Simulation summary

According to DFT-LDA, Al-doped, O-deficient anatase TiO₂ (2 Al_Ti + 1 V_O in 16 f.u.) (lowest arrangement found, stress-free, space group P2/m, the ideal anatase cell's axes a ≤ b) (remark: the same calculation in PBEsol on the r2SCAN+rVV10 structure missed its lab check; its symmetry isn't settled) has an optical dielectric constant along the a axis of 6.14, an optical dielectric constant along the b axis of 5.95 and a cc component of the high-frequency dielectric tensor ε∞ of 5.72. At the PBEsol on r2SCAN+rVV10 geometries level, perovskite-type SrHfO₃ co-doped on the O sublattice with 1 N and 1 F per 8 formula units (lowest arrangement found, stress-free, space group P1, pseudocubic axes a ≤ b ≤ c) (remark: this method missed its lab check) shows an optical dielectric constant along the a axis of 4.42, an optical dielectric constant along the b axis of 4.45 and a cc component of the high-frequency dielectric tensor ε∞ of 4.49.